YGa2N3 in P3m1, on the lattice of InGa2N3; DFT-PBE; average nearest-neighbor distance: 1.997 angstrom; mean Y-site bond distance (CN = 4): 2.168 angstrom
CuGaAsCl in I2_12_12_1, #24, at a pressure of 4 GPa; PBE+D3(BJ); calculated smallest valence-to-conduction band gap at the same k-point: 0.488 eV